First-principles data

the aqueous cleavage of the Si-O bond of Si(OH)3-OC(O)CH3 (a cluster model of deposited SiO2) by HF (3 further explicit waters, etchant at 1 mol/L, associative path) was studied in LC-ωPBE-D3(BJ)/SMD//B3LYP-D4 (remark: this method missed its lab check; the change with temperature is unreliable), where its log10 of the per-bond transition state theory rate in s⁻¹ at 80 °C in 1 M etchant equals 5.3. aqueous-phase scission of the zirconium–oxygen bond in Zr(OH)₂F-OZr(OH)₃ (a molecular model for ZrO₂) by HF (3 extra explicit H2O, [etchant] = 1 M, incoming ligand coordinates to the metal first) was studied in ωB97M-V/C-PCM//B3LYP-D4 (remark: this method missed its lab check; the change with temperature is unreliable; the metal has fewer neighbors than in many solids, so may react far more easily than its film; the metal may hold too few waters; ωB97M-V's barriers on metals are below measured ones; forms with a further bridge, which can be much lower, were left out), where its log10 of the per-bond transition state theory rate in s⁻¹ at 80 °C in 1 M etchant equals 3.1. the aqueous cleavage of the Zn-O bond of Zn(OH)(H2O)2-OGa(OH)2(H2O) (a cluster model of an oxide of In, Ga, Zn or Sn, such as IGZO or ITO) by HF (3 further explicit waters, etchant at 1 mol/L, a path on which the metal first binds the new group) was studied in LC-ωPBE-D3(BJ)/SMD//B3LYP-D4 (remark: this method missed its lab check; the change with temperature is unreliable; the metal has fewer neighbors than in many solids, so may react far more easily than its film; the metal may hold too few waters; ωB97M-V's barriers on metals are below measured ones; forms with a further bridge, which can be much lower, were left out), where its log10 of the per-bond transition state theory rate in s⁻¹ at 80 °C in 1 M etchant equals 7.7. the aqueous cleavage of the Si-H bond of Si(OH)-H on an edge of a ten-atom cage cut from silicon and capped with H, as on a (100) face (a cluster model of silicon) by NH2O⁻ (3 further explicit waters, etchant at 1 mol/L, associative path) was studied in r2SCAN-D4/SMD//B3LYP-D4 (remark: this method missed its lab check; the change with temperature is unreliable), where its log10 of the per-bond transition state theory rate in s⁻¹ at 80 °C in 1 M etchant equals 5.7. Within DLPNO-CCSD(T)/CBS//B3LYP-D4 plus ωB97M-V/SMD solvation, the aqueous cleavage of the Si-Br bond of Si(SiH3)3-Br (a cluster model of silicon after a halogen's etch) by HF2⁻ (no further explicit waters, etchant at 1 mol/L, associative path) (remark: this method missed its lab check; the change with temperature is unreliable; rough, as its top isn't a saddle; with so few waters the barrier may be far off) is found to have a log10 of the per-bond transition state theory rate in s⁻¹ at 80 °C in 1 M etchant of 7.8. Within LC-ωPBE-D3(BJ)/SMD//B3LYP-D4, Si-H bond cleavage in SiH(GeH₃)₂-H, a SiGe cluster model, by aqueous acid hydrolysis with H₃O⁺ (3 extra explicit H2O, [etchant] = 1 M, direct route, no adduct) (remark: this method missed its lab check; the change with temperature is unreliable; probably too high, as the hydronium must stay beside the bond) is found to have a log10 of the per-bond transition state theory rate in s⁻¹ at 80 °C in 1 M etchant of -8.5 and a log10 of the per-bond transition state theory rate in s⁻¹ at 160 °C in 1 M etchant of -6.2. Within LC-ωPBE-D3(BJ)/SMD//B3LYP-D4, the Si-Si bond-breaking attack of HF₂⁻(aq) on the Si(SiH₃)(OH)₂-SiH₃ cluster model of silicon (6 additional explicit water molecules, 1 M etchant, associative mechanism) (remark: this method missed its lab check; the change with temperature is unreliable) is found to have a log10 of the per-bond transition state theory rate in s⁻¹ at 80 °C in 1 M etchant of 0.4. aqueous Si-O scission with HF₂⁻ as the etching species (Si(OSiH₃)F₂-OSiH₃ cluster for SiO₂) (no added explicit water, 1 mol L⁻¹ etchant, associative reaction path) was studied in ωB97M-V/C-PCM//B3LYP-D4 (remark: this method missed its lab check; the change with temperature is unreliable; with so few waters the barrier may be far off), where its log10 of the per-bond transition state theory rate in s⁻¹ at 80 °C in 1 M etchant equals 2.4. Within r2SCAN-D4/SMD//B3LYP-D4, reaction of In(OH)₂(H₂O)-OSn(OH)₃ with HF₂⁻ in water breaking the In-O bond (cluster model of an In, Ga, Zn or Sn oxide such as IGZO or ITO) (3 extra explicit H2O, [etchant] = 1 M, incoming ligand coordinates to the metal first) (remark: this method missed its lab check; the change with temperature is unreliable; the metal has fewer neighbors than in many solids, so may react far more easily than its film; the metal may hold too few waters; ωB97M-V's barriers on metals are below measured ones; forms with a further bridge, which can be much lower, were left out) is found to have a log10 of the per-bond transition state theory rate in s⁻¹ at 80 °C in 1 M etchant of 5.1. aqueous Si-O scission with OH⁻ as the etching species (Si(OH)₂F-OSiH₃ cluster for SiO₂) (4 additional explicit water molecules, 1 M etchant, associative mechanism) was studied in DLPNO-CCSD(T)/CBS//B3LYP-D4 plus ωB97M-V/SMD solvation (remark: this method missed its lab check; the change with temperature is unreliable), where its log10 of the per-bond transition state theory rate in s⁻¹ at 80 °C in 1 M etchant equals 2.9. OH⁻-induced rupture of the Si-O linkage in the Si(GeH₃)₃-OH cluster (a model of SiGe) in aqueous solution (3 additional explicit water molecules, 1 M etchant, associative mechanism) was studied in r2SCAN-D4/SMD//B3LYP-D4 (remark: this method missed its lab check; the change with temperature is unreliable), where its log10 of the per-bond transition state theory rate in s⁻¹ at 80 °C in 1 M etchant equals 4.1. the aqueous scission of the indium–nitrogen bond in InF₂(H₂O)-NHIn(OH)₂(H₂O) (a molecular model for InN) by HF in the presence of H₃O⁺ (microsolvated by 3 additional H2O, c(preassociated etchant) = 1 mol/L, entering ligand first adds to the metal center) was studied in PBE0-D3(BJ)/SMD//B3LYP-D4 (remark: this method missed its lab check; the change with temperature is unreliable; the metal has fewer neighbors than in many solids, so may react far more easily than its film; the metal may hold too few waters; ωB97M-V's barriers on metals are below measured ones; forms with a further bridge, which can be much lower, were left out), where its log10 k (Eyring, per bond, k in s⁻¹, 80 °C, 1 M preassociated etchant) equals 1.1.